Simulation summary

Formula  Space group  System  measured  Functional  Remark  Total (electronic + ionic) dielectric constant
CsRbNa$_{2}$SeTe  P4mm, No. 99  -  -  r2SCAN meta-GGA  -  8
Rb$_{2}$SeBr$_{4}$  I4/mmm, No. 139  +1% biaxial strain in the (110) plane  -  DFT (PBEsol)  -  7
Mg$_{2}$HgZnTeSe$_{3}$  Pmm2, No. 25  -  -  DFT (PBEsol)  doubtful  12
Sc$_{2}$In$_{2}$AlN$_{5}$  R$\bar{3}$m, No. 166  -  -  DFT (PBEsol)  -  36
NaMgBN$_{2}$  I$\bar{4}$m2, No. 119  -1.5% uniaxial strain along [001]  -  r2SCAN meta-GGA  -  6
Li3Ba2SrP3  R32  -  -  r2SCAN meta-GGA  doubtful  21
InCdBiCl6  P312  -  -  DFT (PBEsol)  -  14
B$_{2}$NP  P$\bar{4}$m2, No. 115  -  -  PBEsol+D4  doubtful  10
Zn2Al3GaO8  R-3m  -  -  r2SCAN meta-GGA  -  9
ordered Sr$_{0.75}$Ca$_{0.25}$Se  Pm$\bar{3}$m, No. 221  -  -  DFT (PBEsol)  -  13
LaSeO$_{3}$F  P$\bar{1}$, No. 2  -4.5% uniaxial strain along [001], other dimensions held  -  r2SCAN meta-GGA  -  9
Ac$_{2}$SeSBr$_{2}$  P$\bar{4}$m2, No. 115  +0.5% biaxial strain in the (001) plane  -  DFT (PBEsol)  -  13
LiRhS$_{2}$  P$\bar{3}$m1, No. 164  +1.5% shear strain between [0001] and [1-100]  -  r2SCAN+D3(BJ)  -  16
RbMgSb  P4/nmm  at 0.5 GPa  -  DFT-LDA  doubtful  12
SrCaO2  Pnma  -  -  DFT (PBEsol)  -  17
Rb2AsOF5  I4mm  -0.5% biaxial strain in the (110) plane  -  DFT (PBEsol)  -  6
TlHBr  Immm  -  -  DFT (PBEsol)  -  12
double perovskite Ba$_{2}$ScNbO$_{6}$  Fm$\bar{3}$m, No. 225  -  Ba2ScNbO6 (phase not stated): static permittivity 35.7 (ceramic, microwave)  DFT (PBEsol)  -  53
Na$_{2}$CdSiSe$_{4}$  I$\bar{4}$, No. 82  -  -  r2SCAN meta-GGA  -  8
FrCsTiCl$_{6}$  F$\bar{4}$3m, No. 216  -  -  DFT (PBEsol)  -  7
YLuO$_{3}$  Pnma, No. 62  +4.5% biaxial strain in the (001) plane  -  DFT (PBEsol)  -  35
SrCa$_{3}$Te$_{2}$S$_{2}$  Cmmm, No. 65  -1.5% biaxial strain in the (001) plane  -  DFT (PBEsol)  -  21
KAuSe$_{2}$  P4/mbm, No. 127  -2% biaxial strain in the (100) plane  -  DFT (PBEsol)  doubtful  11
ordered Rb$_{0.5}$Cs$_{0.5}$Br  R$\bar{3}$m, No. 166  -  -  DFT-LDA  -  5
PbBi$_{2}$TiO$_{6}$  R3, No. 146  -  -  DFT (PBEsol)  -  44
orthorhombic Cs2PtCl2Br2  Pmm2  -  -  r2SCAN meta-GGA  -  5
BaYSe$_{2}$F  P4/mmm, No. 123  -  -  r2SCAN meta-GGA  -  27
InMoO4F  C2/m  +3% uniaxial strain along [001]  -  DFT (PBEsol)  -  6
Ba$_{2}$AgAuO$_{4}$  C2/m, No. 12  -  -  r2SCAN+D4  doubtful  17
Sr4H5F3  P-43m  -  -  DFT-LDA  -  8
yttrium fluoroselenide  P$\bar{6}$m2, No. 187  -  -  r2SCAN meta-GGA  -  17
Ag2CdI4  I-42m  -  -  DFT (PBEsol)  -  7